Ag2GaBSe4 in I-4 | r2SCAN+rVV10 | atomic volume: 21.6 Å3/atom